Computed values

Q: What does PET-OMat-S (machine-learned potential) give for orthorhombic Cu2Nb (space group #71) (remark: doubtful: it relaxed to a cell whose proportions differ from the given one's by over 8%; without LO-TO splitting)?
A: The highest phonon wavenumber at q = 0 (without LO–TO splitting) is 227 cm^-1.

Task: estimate the PET-OMAD-S (machine-learned potential) result for hexagonal AsCa2Cu2N (space group #187) (remark: without LO-TO splitting).
Answer: highest phonon wavenumber at q = 0 (without LO–TO splitting) 329 cm^-1

Task: estimate the rVV10 result for monoclinic HfS2Se2W (space group #12) (constrained to the HfTiS2Se2 lattice) (remark: without LO-TO splitting).
Answer: highest phonon wavenumber at q = 0 (without LO–TO splitting) 304 cm^-1

Q: What does PBEsol give for tetragonal Ge2RhSiSr (space group #107) (remark: without LO-TO splitting)?
A: The highest phonon wavenumber at q = 0 (without LO–TO splitting) is 335 cm^-1.

Task: estimate the SevenNet-0 (machine-learned potential) result for Ca3Hf2O7 (space group I4/mmm) (remark: without LO-TO splitting).
Answer: highest phonon wavenumber at q = 0 (without LO–TO splitting) 773 cm^-1

Task: estimate the MACE-MPA-0 (machine-learned potential) result for orthorhombic MgPdPtSi (space group #47) (remark: without LO-TO splitting).
Answer: highest phonon wavenumber at q = 0 (without LO–TO splitting) 295 cm^-1

Task: estimate the PBEsol result for monoclinic N3ScW (space group #6) (remark: without LO-TO splitting).
Answer: highest phonon wavenumber at q = 0 (without LO–TO splitting) 908 cm^-1

Task: estimate the r2SCAN result for InGaS2Se (space group Cm) (remark: without LO-TO splitting).
Answer: highest phonon wavenumber at q = 0 (without LO–TO splitting) 327 cm^-1

Task: estimate the HSE06 result for cubic Pt4SnZr (space group #216) (remark: without LO-TO splitting).
Answer: highest phonon wavenumber at q = 0 (without LO–TO splitting) 270 cm^-1

Task: estimate the PBEsol result for Ca2HfZrSbP3 (space group Pm) (remark: without LO-TO splitting).
Answer: highest phonon wavenumber at q = 0 (without LO–TO splitting) 319 cm^-1

Task: estimate the MACE-MPA-0 (machine-learned potential) result for monoclinic Mg5O6Ta (space group #12) (remark: without LO-TO splitting).
Answer: highest phonon wavenumber at q = 0 (without LO–TO splitting) 623 cm^-1

Task: estimate the SevenNet-0 (machine-learned potential) result for hexagonal AuBaSn (space group #187) (remark: without LO-TO splitting).
Answer: highest phonon wavenumber at q = 0 (without LO–TO splitting) 127 cm^-1